[HSE06 on r2SCAN geometries] a-InGaZnO4, O atom (bonded to 2 In and 2 Zn; 2.93 Å from the defect) at interstitial H (charge -1; as a hydroxyl; nearest metals Zn at 2.4 Å, Zn at 2.4 Å, Zn at 2.4 Å, Zn at 2.9 Å and Zn at 3.0 Å) (remark: such values missed their lab check; a learned potential made the glass; metals trap two of the electrons, and in HSE06 such forms are almost never as stable as charge +1; includes a lasting rearrangement of the glass; the sign means little, as η is near 1): quadrupole coupling C_Q of ¹⁷O = -4.02 MHz